Q: What does r²SCAN+Gutzwiller give for Co3Pt in I4/mmm?
A: The mass enhancement by the Gutzwiller approximation is 1.27 and the root-mean-square local moment along one axis by the Gutzwiller approximation, on the most magnetic site is 1.44 μB.